At the revTPSS level, IrLa2 (R-3m) shows an energy of formation of -0.43 eV per atom.
At the r2SCAN+rVV10 level, Ti4GaSe8I (R3m) shows a density of 3.77 g/cm³, an energy above competing phases of 117 meV/atom, a cohesive energy of 4.35 eV/atom and a states at Fermi level of 0.29 per eV per atom.